At the PBE+D3(BJ) level, a free-standing 2D crystal of CdCl2-type CdBr2 (R-3m, no. 166) (3 ML) shows an IP of 7.2 eV.
According to LDA, the (111) antifluorite Na2Te surface (4.1-Å-thick slab) has an IP of 4.4 eV.